Computed values

ωB97M-V/C-PCM//B3LYP-D4 predicts that aqueous-phase scission of the silicon–oxygen bond in SiF$_{3}$-OSi(OH)$_{3}$ (a molecular model for SiO$_{2}$) by HF (plus 2 explicit H2O, etchant conc. 1 M, proceeding associatively) (remark: this method missed its lab check; the change with temperature is unreliable) has a common logarithm of the transition-state theory (TST) rate per bond per second in 1 molar etchant at 80 °C of 3.0.